HISS run on trigonal Zr2HfS2Se4 [P3m1, trigonal], at 6 GPa finished: calculated lowest direct band-gap energy E_dir = 1.825 eV